We ran r2SCAN+U on MnTi3V2(PO4)6 [R3] and found that its bulk modulus is 129 GPa.